First-principles data

With DFT-r2SCAN, we obtain for V₂RhIr in P4/mmm an absolute value of the spin moment μS at the V site (SOC included) of 0.55 μ_B. Calculations on Li4CuNpO6 in C2 with DFT-r2SCAN yield an absolute value of the spin moment μS at the Cu site (SOC included) of 0.64 μ_B and an absolute value of the spin moment μS at the Np site (SOC included) of 0.93 μ_B. With DFT-r2SCAN, we obtain for VMoPt₁₄ in P4/mmm an absolute value of the spin moment μS at the V site (SOC included) of 1.44 μ_B. With r2SCAN+rVV10, we obtain for MnPtSb₆ in C2/m an absolute value of the spin moment μS at the Mn site (SOC included) of 3.18 μ_B. Calculations on CePt₂GaSi in P4/nmm with DFT-r2SCAN yield an absolute value of the spin moment μS at the Ce site (SOC included) of 0.85 μ_B. With DFT-r2SCAN, we obtain for CuPtTaO₆ in P4₂nm an absolute value of the spin moment μS at the Cu site (SOC included) of 0.96 μ_B. Calculations on MnV₃Sb₂(PO₄)₆ in P1 with r2SCAN+U yield an absolute value of the spin moment μS at the Mn site (SOC included) of 4.10 μ_B and a total ms (with SOC) of 10.00 μB per formula unit. With r2SCAN+rVV10, we obtain for Tl₂PuSe₃ in C2/m an absolute value of the spin moment μS at the Pu site (SOC included) of 4.06 μ_B. With r2SCAN+U, we obtain for AcCrMoO₆ in P312 an absolute value of the spin moment μS at the Cr site (SOC included) of 2.40 μ_B and a total ms (with SOC) of 3.00 μB per formula unit. With DFT-r2SCAN, we obtain for Sr₂La₃NpN₆ in C2/m an absolute value of the spin moment μS at the Np site (SOC included) of 1.78 μ_B. Calculations on NiRh₆Ir₂ in P-1 with DFT-r2SCAN yield an absolute value of the spin moment μS at the Ni site (SOC included) of 0.85 μ_B and a total ms (with SOC) of 2.40 μB per formula unit. Calculations on Cs2TaNiS4 in Fddd with r2SCAN+rVV10 yield an absolute value of the spin moment μS at the Ni site (SOC included) of 0.79 μ_B.